Computed values

crystal	symmetry	system	functional	distance from the Ir atom to its nearest neighbour, S (charge +1) [Å]	displacement of the Ir atom from the lattice site (charge +1) [Å]	distance from the Ir atom to its nearest neighbour, S (charge 0) [Å]	displacement of the Ir atom from the lattice site (charge 0) [Å]	distance from the Ir atom to its nearest neighbour, S (charge -1) [Å]	displacement of the Ir atom from the lattice site (charge -1) [Å]
3R-MoS2	R3m	Ir on Mo's site	DFT-HSE06	2.32	0.28	2.32	0.30	2.27	0.60